DFT results

Q: What does revPBE give for MoWPt3Au3 (I4mm) (remark: doubtful: it includes the strain energy of another functional's geometry)?
A: The energy of mixing from Mo2Pt3Au3 and W2Pt3Au3 in the P4mm structure is -3.222 meV/atom.

Task: estimate the r²SCAN result for ordered Mo0.5W1.5Pt3Au3 (I4mm) (remark: doubtful: it includes the strain energy of another functional's geometry).
Answer: energy of mixing from Mo2Pt3Au3 and W2Pt3Au3 in the P4mm structure 3.536 meV/atom